zinc-blende Si₀.₅Ge₀.₅, substitutional niobium impurity at the silicon site, 1 out of 27 by vdW-DF-cx => net spin moment of the cell 1 μB, largest spin moment on one atom 0.817 μB